Simulation summary

r²SCAN+rVV10 gives gamma-NaAsSe2 (space group Pc) an average atomic basin volume of sodium from Bader analysis of 9.6 Å³, an average atomic basin volume of arsenic from Bader analysis of 22.2 Å³ and an average atomic basin volume of selenium from Bader analysis of 35.2 Å³.